Simulation summary

orthorhombic ordered CrSBr0.5Cl0.5 (space group #25) by r2SCAN+rVV10 fit to orders, Monte Carlo → Curie temperature by the fit to orders 179 K
monoclinic NiMn7O12 (space group #15), transition: Curie by r2SCAN+U fit to orders, Monte Carlo → Curie temperature by the fit to orders 136 K
rhombohedral Ni2FeSbO6 (space group #146), transition: Curie by r2SCAN+U fit to orders, Monte Carlo → Curie temperature by the fit to orders 178 K
monoclinic CrVTeBr3 (space group #6) by r2SCAN+U+rVV10 fit to orders, Monte Carlo → Curie temperature by the fit to orders 107 K
monoclinic Mg2ZnNi3O6 (space group #12), transition: Curie by r2SCAN fit to orders, Monte Carlo → Curie temperature by the fit to orders 325 K
LaYNiMnO6 (space group P-1), transition: Curie by r2SCAN fit to orders, Monte Carlo → Curie temperature by the fit to orders 160 K
tetragonal RuV2O6 (space group #136), transition: Curie by r2SCAN+U fit to orders, Monte Carlo → Curie temperature by the fit to orders 105 K
LiV4O8 (space group P1), transition: Curie by r2SCAN+U fit to orders, Monte Carlo → Curie temperature by the fit to orders 259 K
rhombohedral FeCrF6 (space group #148), transition: Curie by r2SCAN+U fit to orders, Monte Carlo → Curie temperature by the fit to orders 96 K
monoclinic vanadium(IV) oxide (VO2) (space group #14), transition: Curie by r2SCAN+U fit to orders, Monte Carlo → Curie temperature by the fit to orders 138 K
rhombohedral Mg2CrRuO6 (space group #146), transition: Curie by r2SCAN+U fit to orders, Monte Carlo → Curie temperature by the fit to orders 192 K
triclinic MnTi3O6 (space group #1), transition: Curie by r2SCAN+U fit to orders, Monte Carlo → Curie temperature by the fit to orders 74 K
orthorhombic FeVSb2O8 (space group #44), transition: Curie by r2SCAN+U fit to orders, Monte Carlo → Curie temperature by the fit to orders 69 K
triclinic NiP3O9 (space group #1) by r2SCAN fit to orders, Monte Carlo → Curie temperature by the fit to orders 8 K
inverse spinel diiron nickel tetraoxide (space group #74), transition: Curie by r2SCAN+U fit to orders, Monte Carlo → Curie temperature by the fit to orders 720 K [experimental value: NiFe2O4 (spinel, Fd-3m): Curie temperature = 858 K (inverse spinel)]
monoclinic Cs3CoFeO5 (space group #6), transition: Curie by r2SCAN+U fit to orders, Monte Carlo → Curie temperature by the fit to orders 480 K